Relaxed structures from a DFT study of an adlayer of CO on Rh(100)

They can include metastable forms and reference structures, such as a clean host or a free molecule. Learned potentials proposed many of the starting structures, and made any amorphous part.

A slab (CORh80), relaxed in rev-vdW-DF2 with the first 48 atoms held:
82
Lattice="10.7803 0 0 0 10.7803 0 0 0 25" pbc="T T F"
Rh 0 0 6
Rh 2.695 0 6
Rh 5.39 0 6
Rh 8.085 0 6
Rh 0 2.695 6
Rh 2.695 2.695 6
Rh 5.39 2.695 6
Rh 8.085 2.695 6
Rh 0 5.39 6
Rh 2.695 5.39 6
Rh 5.39 5.39 6
Rh 8.085 5.39 6
Rh 0 8.085 6
Rh 2.695 8.085 6
Rh 5.39 8.085 6
Rh 8.085 8.085 6
Rh 1.347 1.347 7.906
Rh 4.043 1.347 7.906
Rh 6.738 1.347 7.906
Rh 9.433 1.347 7.906
Rh 1.347 4.043 7.906
Rh 4.043 4.043 7.906
Rh 6.738 4.043 7.906
Rh 9.433 4.043 7.906
Rh 1.347 6.738 7.906
Rh 4.043 6.738 7.906
Rh 6.738 6.738 7.906
Rh 9.433 6.738 7.906
Rh 1.347 9.433 7.906
Rh 4.043 9.433 7.906
Rh 6.738 9.433 7.906
Rh 9.433 9.433 7.906
Rh 0 0 9.811
Rh 2.695 0 9.811
Rh 5.39 0 9.811
Rh 8.085 0 9.811
Rh 0 2.695 9.811
Rh 2.695 2.695 9.811
Rh 5.39 2.695 9.811
Rh 8.085 2.695 9.811
Rh 0 5.39 9.811
Rh 2.695 5.39 9.811
Rh 5.39 5.39 9.811
Rh 8.085 5.39 9.811
Rh 0 8.085 9.811
Rh 2.695 8.085 9.811
Rh 5.39 8.085 9.811
Rh 8.085 8.085 9.811
Rh 1.345 1.349 11.735
Rh 6.74 1.349 11.735
Rh 9.433 1.344 11.738
Rh 4.043 1.354 11.736
Rh 1.348 4.04 11.732
Rh 4.043 4.045 11.73
Rh 6.737 4.04 11.732
Rh 9.433 4.042 11.732
Rh 1.348 6.74 11.732
Rh 4.043 6.736 11.729
Rh 6.737 6.74 11.732
Rh 9.433 6.738 11.732
Rh 1.345 9.431 11.734
Rh 4.043 9.427 11.736
Rh 6.741 9.431 11.734
Rh 9.433 9.436 11.738
Rh 0 0 13.559
Rh 2.707 -0.001 13.628
Rh 5.378 -0.001 13.628
Rh 8.085 0 13.559
Rh -0.001 2.694 13.556
Rh 2.689 2.712 13.557
Rh 5.396 2.712 13.557
Rh 8.086 2.694 13.556
Rh 0.002 5.39 13.555
Rh 2.694 5.39 13.554
Rh 5.391 5.39 13.554
Rh 8.083 5.39 13.555
Rh -0.001 8.086 13.556
Rh 2.689 8.068 13.557
Rh 5.396 8.068 13.557
Rh 8.086 8.086 13.556
C 4.043 10.769 15.139
O 4.042 10.764 16.313

A slab (CORh80), relaxed in rev-vdW-DF2 with the first 48 atoms held:
82
Lattice="10.7803 0 0 0 10.7803 0 0 0 25" pbc="T T F"
Rh 0 0 6
Rh 2.695 0 6
Rh 5.39 0 6
Rh 8.085 0 6
Rh 0 2.695 6
Rh 2.695 2.695 6
Rh 5.39 2.695 6
Rh 8.085 2.695 6
Rh 0 5.39 6
Rh 2.695 5.39 6
Rh 5.39 5.39 6
Rh 8.085 5.39 6
Rh 0 8.085 6
Rh 2.695 8.085 6
Rh 5.39 8.085 6
Rh 8.085 8.085 6
Rh 1.347 1.347 7.906
Rh 4.043 1.347 7.906
Rh 6.738 1.347 7.906
Rh 9.433 1.347 7.906
Rh 1.347 4.043 7.906
Rh 4.043 4.043 7.906
Rh 6.738 4.043 7.906
Rh 9.433 4.043 7.906
Rh 1.347 6.738 7.906
Rh 4.043 6.738 7.906
Rh 6.738 6.738 7.906
Rh 9.433 6.738 7.906
Rh 1.347 9.433 7.906
Rh 4.043 9.433 7.906
Rh 6.738 9.433 7.906
Rh 9.433 9.433 7.906
Rh 0 0 9.811
Rh 2.695 0 9.811
Rh 5.39 0 9.811
Rh 8.085 0 9.811
Rh 0 2.695 9.811
Rh 2.695 2.695 9.811
Rh 5.39 2.695 9.811
Rh 8.085 2.695 9.811
Rh 0 5.39 9.811
Rh 2.695 5.39 9.811
Rh 5.39 5.39 9.811
Rh 8.085 5.39 9.811
Rh 0 8.085 9.811
Rh 2.695 8.085 9.811
Rh 5.39 8.085 9.811
Rh 8.085 8.085 9.811
Rh 1.35 1.35 11.739
Rh 4.041 1.349 11.739
Rh 6.734 1.349 11.734
Rh 9.437 1.349 11.734
Rh 1.351 4.039 11.74
Rh 4.04 4.04 11.74
Rh 6.733 4.041 11.734
Rh 9.438 4.041 11.734
Rh 1.349 6.733 11.734
Rh 4.041 6.733 11.734
Rh 6.737 6.737 11.73
Rh 9.433 6.737 11.73
Rh 1.349 9.437 11.734
Rh 4.041 9.437 11.734
Rh 6.737 9.433 11.73
Rh 9.433 9.433 11.73
Rh 8.085 0.001 13.555
Rh 5.401 2.695 13.557
Rh 8.085 2.695 13.551
Rh 10.77 2.695 13.557
Rh 2.695 5.4 13.557
Rh 5.394 5.394 13.556
Rh 8.085 5.389 13.555
Rh 10.776 5.394 13.556
Rh 0.001 8.085 13.555
Rh 2.695 8.085 13.551
Rh 5.389 8.085 13.555
Rh 8.085 8.085 13.555
Rh 2.695 10.769 13.557
Rh 5.395 10.776 13.556
Rh 10.776 10.776 13.556
Rh 2.695 2.696 13.714
C 2.712 2.651 15.556
O 2.721 2.626 16.712

A slab (CORh80), relaxed in rev-vdW-DF2 with the first 48 atoms held:
82
Lattice="10.7803 0 0 0 10.7803 0 0 0 25" pbc="T T F"
Rh 0 0 6
Rh 2.695 0 6
Rh 5.39 0 6
Rh 8.085 0 6
Rh 0 2.695 6
Rh 2.695 2.695 6
Rh 5.39 2.695 6
Rh 8.085 2.695 6
Rh 0 5.39 6
Rh 2.695 5.39 6
Rh 5.39 5.39 6
Rh 8.085 5.39 6
Rh 0 8.085 6
Rh 2.695 8.085 6
Rh 5.39 8.085 6
Rh 8.085 8.085 6
Rh 1.347 1.347 7.906
Rh 4.043 1.347 7.906
Rh 6.738 1.347 7.906
Rh 9.433 1.347 7.906
Rh 1.347 4.043 7.906
Rh 4.043 4.043 7.906
Rh 6.738 4.043 7.906
Rh 9.433 4.043 7.906
Rh 1.347 6.738 7.906
Rh 4.043 6.738 7.906
Rh 6.738 6.738 7.906
Rh 9.433 6.738 7.906
Rh 1.347 9.433 7.906
Rh 4.043 9.433 7.906
Rh 6.738 9.433 7.906
Rh 9.433 9.433 7.906
Rh 0 0 9.811
Rh 2.695 0 9.811
Rh 5.39 0 9.811
Rh 8.085 0 9.811
Rh 0 2.695 9.811
Rh 2.695 2.695 9.811
Rh 5.39 2.695 9.811
Rh 8.085 2.695 9.811
Rh 0 5.39 9.811
Rh 2.695 5.39 9.811
Rh 5.39 5.39 9.811
Rh 8.085 5.39 9.811
Rh 0 8.085 9.811
Rh 2.695 8.085 9.811
Rh 5.39 8.085 9.811
Rh 8.085 8.085 9.811
Rh 1.349 1.349 11.739
Rh 4.04 1.35 11.739
Rh 6.733 1.349 11.734
Rh 9.437 1.349 11.734
Rh 1.35 4.04 11.739
Rh 4.039 4.039 11.74
Rh 6.733 4.041 11.734
Rh 9.437 4.041 11.734
Rh 1.349 6.733 11.734
Rh 4.041 6.733 11.734
Rh 6.737 6.737 11.73
Rh 9.433 6.737 11.73
Rh 1.349 9.437 11.734
Rh 4.041 9.437 11.734
Rh 6.737 9.433 11.73
Rh 9.433 9.433 11.73
Rh 8.085 0.001 13.555
Rh 5.4 2.695 13.557
Rh 8.085 2.695 13.551
Rh 10.769 2.695 13.557
Rh 2.695 5.4 13.557
Rh 5.394 5.394 13.556
Rh 8.085 5.389 13.555
Rh 10.776 5.394 13.556
Rh 0.001 8.085 13.555
Rh 2.695 8.085 13.551
Rh 5.389 8.085 13.555
Rh 8.085 8.085 13.555
Rh 2.695 10.769 13.557
Rh 5.395 10.776 13.556
Rh 10.776 10.776 13.556
Rh 2.697 2.697 13.714
C 2.634 2.624 15.553
O 2.599 2.583 16.708

A slab (CORh80), relaxed in rev-vdW-DF2 with the first 48 atoms held:
82
Lattice="10.7803 0 0 0 10.7803 0 0 0 25" pbc="T T F"
Rh 0 0 6
Rh 2.695 0 6
Rh 5.39 0 6
Rh 8.085 0 6
Rh 0 2.695 6
Rh 2.695 2.695 6
Rh 5.39 2.695 6
Rh 8.085 2.695 6
Rh 0 5.39 6
Rh 2.695 5.39 6
Rh 5.39 5.39 6
Rh 8.085 5.39 6
Rh 0 8.085 6
Rh 2.695 8.085 6
Rh 5.39 8.085 6
Rh 8.085 8.085 6
Rh 1.347 1.347 7.906
Rh 4.043 1.347 7.906
Rh 6.738 1.347 7.906
Rh 9.433 1.347 7.906
Rh 1.347 4.043 7.906
Rh 4.043 4.043 7.906
Rh 6.738 4.043 7.906
Rh 9.433 4.043 7.906
Rh 1.347 6.738 7.906
Rh 4.043 6.738 7.906
Rh 6.738 6.738 7.906
Rh 9.433 6.738 7.906
Rh 1.347 9.433 7.906
Rh 4.043 9.433 7.906
Rh 6.738 9.433 7.906
Rh 9.433 9.433 7.906
Rh 0 0 9.811
Rh 2.695 0 9.811
Rh 5.39 0 9.811
Rh 8.085 0 9.811
Rh 0 2.695 9.811
Rh 2.695 2.695 9.811
Rh 5.39 2.695 9.811
Rh 8.085 2.695 9.811
Rh 0 5.39 9.811
Rh 2.695 5.39 9.811
Rh 5.39 5.39 9.811
Rh 8.085 5.39 9.811
Rh 0 8.085 9.811
Rh 2.695 8.085 9.811
Rh 5.39 8.085 9.811
Rh 8.085 8.085 9.811
Rh 1.346 1.349 11.739
Rh 4.039 1.349 11.734
Rh 6.742 1.349 11.734
Rh 9.434 1.349 11.739
Rh 1.344 4.039 11.74
Rh 4.038 4.041 11.734
Rh 6.743 4.041 11.734
Rh 9.436 4.039 11.74
Rh 1.346 6.733 11.734
Rh 4.042 6.737 11.73
Rh 6.738 6.737 11.73
Rh 9.435 6.733 11.734
Rh 1.346 9.437 11.734
Rh 4.042 9.433 11.73
Rh 6.738 9.433 11.73
Rh 9.434 9.437 11.734
Rh 5.39 0.001 13.555
Rh 2.706 2.695 13.557
Rh 5.39 2.695 13.551
Rh 8.075 2.695 13.557
Rh 0 5.4 13.558
Rh 2.699 5.394 13.556
Rh 5.39 5.389 13.555
Rh 8.081 5.394 13.556
Rh 0 8.085 13.551
Rh 2.694 8.085 13.555
Rh 5.39 8.085 13.555
Rh 8.086 8.085 13.555
Rh 0 10.768 13.557
Rh 2.7 10.776 13.556
Rh 8.081 10.776 13.556
Rh 0 2.698 13.714
C 0.011 2.604 15.553
O 0.017 2.553 16.709

A slab (CORh80), relaxed in rev-vdW-DF2 with the first 48 atoms held:
82
Lattice="10.7803 0 0 0 10.7803 0 0 0 25" pbc="T T F"
Rh 0 0 6
Rh 2.695 0 6
Rh 5.39 0 6
Rh 8.085 0 6
Rh 0 2.695 6
Rh 2.695 2.695 6
Rh 5.39 2.695 6
Rh 8.085 2.695 6
Rh 0 5.39 6
Rh 2.695 5.39 6
Rh 5.39 5.39 6
Rh 8.085 5.39 6
Rh 0 8.085 6
Rh 2.695 8.085 6
Rh 5.39 8.085 6
Rh 8.085 8.085 6
Rh 1.347 1.347 7.906
Rh 4.043 1.347 7.906
Rh 6.738 1.347 7.906
Rh 9.433 1.347 7.906
Rh 1.347 4.043 7.906
Rh 4.043 4.043 7.906
Rh 6.738 4.043 7.906
Rh 9.433 4.043 7.906
Rh 1.347 6.738 7.906
Rh 4.043 6.738 7.906
Rh 6.738 6.738 7.906
Rh 9.433 6.738 7.906
Rh 1.347 9.433 7.906
Rh 4.043 9.433 7.906
Rh 6.738 9.433 7.906
Rh 9.433 9.433 7.906
Rh 0 0 9.811
Rh 2.695 0 9.811
Rh 5.39 0 9.811
Rh 8.085 0 9.811
Rh 0 2.695 9.811
Rh 2.695 2.695 9.811
Rh 5.39 2.695 9.811
Rh 8.085 2.695 9.811
Rh 0 5.39 9.811
Rh 2.695 5.39 9.811
Rh 5.39 5.39 9.811
Rh 8.085 5.39 9.811
Rh 0 8.085 9.811
Rh 2.695 8.085 9.811
Rh 5.39 8.085 9.811
Rh 8.085 8.085 9.811
Rh 1.35 1.35 11.739
Rh 4.04 1.35 11.739
Rh 6.733 1.349 11.734
Rh 9.437 1.349 11.734
Rh 1.35 4.04 11.739
Rh 4.04 4.04 11.74
Rh 6.733 4.041 11.734
Rh 9.437 4.041 11.734
Rh 1.349 6.733 11.734
Rh 4.041 6.733 11.734
Rh 6.737 6.737 11.73
Rh 9.433 6.737 11.73
Rh 1.349 9.437 11.734
Rh 4.041 9.437 11.734
Rh 6.737 9.433 11.73
Rh 9.433 9.433 11.73
Rh 8.085 0.001 13.555
Rh 5.401 2.695 13.557
Rh 8.085 2.695 13.551
Rh 10.769 2.695 13.557
Rh 2.695 5.401 13.557
Rh 5.394 5.394 13.556
Rh 8.085 5.389 13.555
Rh 10.776 5.394 13.556
Rh 0.001 8.085 13.555
Rh 2.695 8.085 13.551
Rh 5.389 8.085 13.555
Rh 8.085 8.085 13.555
Rh 2.695 10.769 13.557
Rh 5.394 10.776 13.556
Rh 10.776 10.776 13.556
Rh 2.696 2.696 13.714
C 2.685 2.672 15.555
O 2.679 2.659 16.712

A slab (C4O4Rh80), relaxed in rev-vdW-DF2 with the first 48 atoms held:
88
Lattice="10.7803 0 0 0 10.7803 0 0 0 25" pbc="T T F"
Rh 0 0 6
Rh 2.695 0 6
Rh 5.39 0 6
Rh 8.085 0 6
Rh 0 2.695 6
Rh 2.695 2.695 6
Rh 5.39 2.695 6
Rh 8.085 2.695 6
Rh 0 5.39 6
Rh 2.695 5.39 6
Rh 5.39 5.39 6
Rh 8.085 5.39 6
Rh 0 8.085 6
Rh 2.695 8.085 6
Rh 5.39 8.085 6
Rh 8.085 8.085 6
Rh 1.347 1.347 7.906
Rh 4.043 1.347 7.906
Rh 6.738 1.347 7.906
Rh 9.433 1.347 7.906
Rh 1.347 4.043 7.906
Rh 4.043 4.043 7.906
Rh 6.738 4.043 7.906
Rh 9.433 4.043 7.906
Rh 1.347 6.738 7.906
Rh 4.043 6.738 7.906
Rh 6.738 6.738 7.906
Rh 9.433 6.738 7.906
Rh 1.347 9.433 7.906
Rh 4.043 9.433 7.906
Rh 6.738 9.433 7.906
Rh 9.433 9.433 7.906
Rh 0 0 9.811
Rh 2.695 0 9.811
Rh 5.39 0 9.811
Rh 8.085 0 9.811
Rh 0 2.695 9.811
Rh 2.695 2.695 9.811
Rh 5.39 2.695 9.811
Rh 8.085 2.695 9.811
Rh 0 5.39 9.811
Rh 2.695 5.39 9.811
Rh 5.39 5.39 9.811
Rh 8.085 5.39 9.811
Rh 0 8.085 9.811
Rh 2.695 8.085 9.811
Rh 5.39 8.085 9.811
Rh 8.085 8.085 9.811
Rh 1.347 1.349 11.733
Rh 9.434 1.35 11.733
Rh 4.05 1.35 11.729
Rh 6.731 1.35 11.73
Rh 1.347 4.041 11.733
Rh 4.05 4.04 11.729
Rh 6.731 4.04 11.73
Rh 9.434 4.04 11.733
Rh 1.346 6.74 11.733
Rh 4.049 6.74 11.73
Rh 6.731 6.74 11.729
Rh 9.434 6.74 11.733
Rh 1.346 9.43 11.733
Rh 4.049 9.43 11.73
Rh 6.731 9.43 11.729
Rh 9.434 9.431 11.733
Rh 0 2.695 13.55
Rh 2.689 2.695 13.547
Rh 8.091 2.695 13.548
Rh 2.689 8.085 13.548
Rh 8.091 8.085 13.547
Rh 0 0 13.555
Rh 2.723 0 13.594
Rh 8.057 -0.001 13.594
Rh 5.39 2.695 13.553
Rh 0 5.39 13.555
Rh 2.723 5.39 13.594
Rh 8.058 5.391 13.594
Rh 0 8.085 13.55
Rh 5.39 8.085 13.553
Rh 5.39 0 13.791
Rh 5.39 5.39 13.79
C 3.943 0.024 15.204
C 3.943 5.369 15.204
C 6.837 5.411 15.204
C 6.837 10.754 15.204
O 3.801 0.042 16.366
O 3.801 5.354 16.366
O 6.979 5.427 16.366
O 6.979 10.735 16.366

A slab (C4O4Rh80), relaxed in rev-vdW-DF2 with the first 48 atoms held:
88
Lattice="10.7803 0 0 0 10.7803 0 0 0 25" pbc="T T F"
Rh 0 0 6
Rh 2.695 0 6
Rh 5.39 0 6
Rh 8.085 0 6
Rh 0 2.695 6
Rh 2.695 2.695 6
Rh 5.39 2.695 6
Rh 8.085 2.695 6
Rh 0 5.39 6
Rh 2.695 5.39 6
Rh 5.39 5.39 6
Rh 8.085 5.39 6
Rh 0 8.085 6
Rh 2.695 8.085 6
Rh 5.39 8.085 6
Rh 8.085 8.085 6
Rh 1.347 1.347 7.906
Rh 4.043 1.347 7.906
Rh 6.738 1.347 7.906
Rh 9.433 1.347 7.906
Rh 1.347 4.043 7.906
Rh 4.043 4.043 7.906
Rh 6.738 4.043 7.906
Rh 9.433 4.043 7.906
Rh 1.347 6.738 7.906
Rh 4.043 6.738 7.906
Rh 6.738 6.738 7.906
Rh 9.433 6.738 7.906
Rh 1.347 9.433 7.906
Rh 4.043 9.433 7.906
Rh 6.738 9.433 7.906
Rh 9.433 9.433 7.906
Rh 0 0 9.811
Rh 2.695 0 9.811
Rh 5.39 0 9.811
Rh 8.085 0 9.811
Rh 0 2.695 9.811
Rh 2.695 2.695 9.811
Rh 5.39 2.695 9.811
Rh 8.085 2.695 9.811
Rh 0 5.39 9.811
Rh 2.695 5.39 9.811
Rh 5.39 5.39 9.811
Rh 8.085 5.39 9.811
Rh 0 8.085 9.811
Rh 2.695 8.085 9.811
Rh 5.39 8.085 9.811
Rh 8.085 8.085 9.811
Rh 1.35 1.338 11.737
Rh 4.042 1.341 11.742
Rh 6.738 1.348 11.735
Rh 9.429 1.344 11.731
Rh 1.353 4.044 11.731
Rh 4.045 4.045 11.738
Rh 6.733 4.041 11.732
Rh 9.43 4.04 11.726
Rh 1.354 6.745 11.737
Rh 4.043 6.744 11.735
Rh 6.728 6.741 11.736
Rh 9.435 6.742 11.73
Rh 1.351 9.435 11.735
Rh 4.038 9.428 11.741
Rh 6.734 9.43 11.741
Rh 9.435 9.435 11.737
Rh 8.083 0.001 13.549
Rh 0.001 2.706 13.55
Rh 5.391 2.693 13.549
Rh 10.776 5.386 13.543
Rh 2.695 0.008 13.553
Rh 2.692 2.698 13.55
Rh 8.089 2.7 13.554
Rh 2.686 5.381 13.552
Rh 8.096 5.391 13.55
Rh 5.397 8.085 13.552
Rh 8.089 8.081 13.55
Rh 10.771 8.076 13.552
Rh 5.393 0.006 13.703
Rh 10.776 0.006 13.705
Rh 5.396 5.384 13.705
Rh 2.691 8.081 13.711
C 5.352 5.443 15.547
C 5.418 10.717 15.544
C 10.751 10.751 15.548
C 2.694 8.137 15.555
O 5.325 5.477 16.701
O 2.699 8.172 16.71
O 5.429 10.679 16.699
O 10.739 10.729 16.703

A slab (C4O4Rh80), relaxed in rev-vdW-DF2 with the first 48 atoms held:
88
Lattice="10.7803 0 0 0 10.7803 0 0 0 25" pbc="T T F"
Rh 0 0 6
Rh 2.695 0 6
Rh 5.39 0 6
Rh 8.085 0 6
Rh 0 2.695 6
Rh 2.695 2.695 6
Rh 5.39 2.695 6
Rh 8.085 2.695 6
Rh 0 5.39 6
Rh 2.695 5.39 6
Rh 5.39 5.39 6
Rh 8.085 5.39 6
Rh 0 8.085 6
Rh 2.695 8.085 6
Rh 5.39 8.085 6
Rh 8.085 8.085 6
Rh 1.347 1.347 7.906
Rh 4.043 1.347 7.906
Rh 6.738 1.347 7.906
Rh 9.433 1.347 7.906
Rh 1.347 4.043 7.906
Rh 4.043 4.043 7.906
Rh 6.738 4.043 7.906
Rh 9.433 4.043 7.906
Rh 1.347 6.738 7.906
Rh 4.043 6.738 7.906
Rh 6.738 6.738 7.906
Rh 9.433 6.738 7.906
Rh 1.347 9.433 7.906
Rh 4.043 9.433 7.906
Rh 6.738 9.433 7.906
Rh 9.433 9.433 7.906
Rh 0 0 9.811
Rh 2.695 0 9.811
Rh 5.39 0 9.811
Rh 8.085 0 9.811
Rh 0 2.695 9.811
Rh 2.695 2.695 9.811
Rh 5.39 2.695 9.811
Rh 8.085 2.695 9.811
Rh 0 5.39 9.811
Rh 2.695 5.39 9.811
Rh 5.39 5.39 9.811
Rh 8.085 5.39 9.811
Rh 0 8.085 9.811
Rh 2.695 8.085 9.811
Rh 5.39 8.085 9.811
Rh 8.085 8.085 9.811
Rh 1.344 1.344 11.738
Rh 9.436 1.344 11.739
Rh 4.045 1.351 11.733
Rh 6.735 1.351 11.733
Rh 1.351 4.045 11.733
Rh 4.042 4.042 11.716
Rh 6.738 4.042 11.716
Rh 9.429 4.045 11.733
Rh 1.351 6.735 11.733
Rh 4.042 6.738 11.716
Rh 6.739 6.739 11.716
Rh 9.43 6.736 11.733
Rh 1.344 9.437 11.738
Rh 4.045 9.429 11.733
Rh 6.736 9.43 11.733
Rh 9.436 9.436 11.738
Rh 2.707 2.707 13.549
Rh 8.072 2.708 13.549
Rh 5.39 5.39 13.54
Rh 2.708 8.072 13.549
Rh 8.073 8.074 13.549
Rh 0 0 13.565
Rh 8.063 0.002 13.597
Rh -0.001 2.717 13.597
Rh 5.39 2.731 13.552
Rh 2.731 5.39 13.552
Rh 8.05 5.391 13.552
Rh 5.39 8.05 13.552
Rh 0 8.063 13.597
Rh 2.717 10.779 13.597
Rh 5.39 0 13.783
Rh 0 5.39 13.783
C 6.835 0.041 15.203
C 10.767 3.946 15.203
C 0.017 6.835 15.203
C 3.945 10.744 15.203
O 6.972 0.069 16.365
O 10.757 3.809 16.366
O 0.027 6.972 16.366
O 3.809 10.719 16.366

A slab (C4O4Rh80), relaxed in rev-vdW-DF2 with the first 48 atoms held:
88
Lattice="10.7803 0 0 0 10.7803 0 0 0 25" pbc="T T F"
Rh 0 0 6
Rh 2.695 0 6
Rh 5.39 0 6
Rh 8.085 0 6
Rh 0 2.695 6
Rh 2.695 2.695 6
Rh 5.39 2.695 6
Rh 8.085 2.695 6
Rh 0 5.39 6
Rh 2.695 5.39 6
Rh 5.39 5.39 6
Rh 8.085 5.39 6
Rh 0 8.085 6
Rh 2.695 8.085 6
Rh 5.39 8.085 6
Rh 8.085 8.085 6
Rh 1.347 1.347 7.906
Rh 4.043 1.347 7.906
Rh 6.738 1.347 7.906
Rh 9.433 1.347 7.906
Rh 1.347 4.043 7.906
Rh 4.043 4.043 7.906
Rh 6.738 4.043 7.906
Rh 9.433 4.043 7.906
Rh 1.347 6.738 7.906
Rh 4.043 6.738 7.906
Rh 6.738 6.738 7.906
Rh 9.433 6.738 7.906
Rh 1.347 9.433 7.906
Rh 4.043 9.433 7.906
Rh 6.738 9.433 7.906
Rh 9.433 9.433 7.906
Rh 0 0 9.811
Rh 2.695 0 9.811
Rh 5.39 0 9.811
Rh 8.085 0 9.811
Rh 0 2.695 9.811
Rh 2.695 2.695 9.811
Rh 5.39 2.695 9.811
Rh 8.085 2.695 9.811
Rh 0 5.39 9.811
Rh 2.695 5.39 9.811
Rh 5.39 5.39 9.811
Rh 8.085 5.39 9.811
Rh 0 8.085 9.811
Rh 2.695 8.085 9.811
Rh 5.39 8.085 9.811
Rh 8.085 8.085 9.811
Rh 1.345 1.343 11.73
Rh 9.429 1.343 11.735
Rh 4.051 1.352 11.736
Rh 6.74 1.355 11.736
Rh 1.345 4.047 11.73
Rh 4.05 4.038 11.736
Rh 6.739 4.035 11.736
Rh 9.43 4.047 11.735
Rh 1.351 6.737 11.731
Rh 4.044 6.741 11.735
Rh 6.736 6.735 11.743
Rh 9.429 6.736 11.736
Rh 1.351 9.434 11.731
Rh 4.044 9.43 11.735
Rh 6.736 9.435 11.742
Rh 9.429 9.435 11.736
Rh 0.005 0.007 13.549
Rh 0.013 2.695 13.547
Rh 2.685 2.695 13.549
Rh 0.005 5.384 13.549
Rh 5.39 8.085 13.548
Rh 2.688 0.005 13.551
Rh 5.384 2.695 13.553
Rh 2.688 5.385 13.551
Rh 8.091 5.397 13.553
Rh 2.702 8.085 13.553
Rh 8.079 8.085 13.551
Rh 8.091 10.774 13.553
Rh 8.097 2.695 13.709
Rh 5.388 5.401 13.704
Rh 10.775 8.085 13.703
Rh 5.388 10.77 13.705
C 5.367 0.166 15.54
C 5.339 5.21 15.538
C 0.133 8.083 15.543
C 8.112 2.703 15.554
O 5.36 0.261 16.692
O 8.117 2.708 16.709
O 5.316 5.108 16.689
O 0.206 8.082 16.696

A slab (C6O6Rh80), relaxed in rev-vdW-DF2 with the first 48 atoms held:
92
Lattice="10.7803 0 0 0 10.7803 0 0 0 25" pbc="T T F"
Rh 0 0 6
Rh 2.695 0 6
Rh 5.39 0 6
Rh 8.085 0 6
Rh 0 2.695 6
Rh 2.695 2.695 6
Rh 5.39 2.695 6
Rh 8.085 2.695 6
Rh 0 5.39 6
Rh 2.695 5.39 6
Rh 5.39 5.39 6
Rh 8.085 5.39 6
Rh 0 8.085 6
Rh 2.695 8.085 6
Rh 5.39 8.085 6
Rh 8.085 8.085 6
Rh 1.347 1.347 7.906
Rh 4.043 1.347 7.906
Rh 6.738 1.347 7.906
Rh 9.433 1.347 7.906
Rh 1.347 4.043 7.906
Rh 4.043 4.043 7.906
Rh 6.738 4.043 7.906
Rh 9.433 4.043 7.906
Rh 1.347 6.738 7.906
Rh 4.043 6.738 7.906
Rh 6.738 6.738 7.906
Rh 9.433 6.738 7.906
Rh 1.347 9.433 7.906
Rh 4.043 9.433 7.906
Rh 6.738 9.433 7.906
Rh 9.433 9.433 7.906
Rh 0 0 9.811
Rh 2.695 0 9.811
Rh 5.39 0 9.811
Rh 8.085 0 9.811
Rh 0 2.695 9.811
Rh 2.695 2.695 9.811
Rh 5.39 2.695 9.811
Rh 8.085 2.695 9.811
Rh 0 5.39 9.811
Rh 2.695 5.39 9.811
Rh 5.39 5.39 9.811
Rh 8.085 5.39 9.811
Rh 0 8.085 9.811
Rh 2.695 8.085 9.811
Rh 5.39 8.085 9.811
Rh 8.085 8.085 9.811
Rh 1.345 1.347 11.732
Rh 9.435 1.347 11.731
Rh 4.046 1.351 11.726
Rh 6.734 1.352 11.726
Rh 1.351 4.045 11.737
Rh 4.051 4.041 11.723
Rh 6.73 4.041 11.723
Rh 9.43 4.045 11.738
Rh 1.351 6.735 11.737
Rh 4.051 6.74 11.723
Rh 6.73 6.74 11.723
Rh 9.43 6.735 11.737
Rh 1.345 9.433 11.732
Rh 4.046 9.429 11.726
Rh 6.734 9.429 11.726
Rh 9.435 9.433 11.731
Rh 2.706 2.691 13.544
Rh 5.39 2.696 13.548
Rh 8.075 2.691 13.544
Rh 2.706 8.089 13.544
Rh 5.39 8.085 13.548
Rh 8.075 8.089 13.544
Rh 0 0 13.558
Rh 2.718 0 13.588
Rh 8.063 0 13.589
Rh 0.001 2.713 13.596
Rh 2.747 5.39 13.582
Rh 8.034 5.39 13.582
Rh 0 8.068 13.596
Rh 5.39 0 13.781
Rh 0.001 5.39 13.767
Rh 5.391 5.39 13.798
C 6.835 0.008 15.199
C 0.016 3.954 15.196
C 3.946 5.395 15.212
C 6.835 5.388 15.212
C 0.004 6.827 15.196
C 3.945 10.774 15.199
O 6.977 0.014 16.36
O 0.028 3.818 16.357
O 3.797 5.399 16.372
O 6.985 5.387 16.372
O 0.007 6.963 16.357
O 3.803 10.768 16.36
